Formula & Case & Method & Remark & Binding-energy shift of the Se 3d photoemission peak from its position in the defect-free material [eV] \\
\hline
2H-tungsten diselenide & point defect V_W, 2H polytype, at the measured lattice, charge 0, atom: Se with 2 W at 2.45 to 2.55 Å, 2.5 Å from the defect & PBEsol ΔSCF on r2SCAN geometries & such values missed their lab check, which had only other elements; the ground state's spin is unsure & -0.91 \\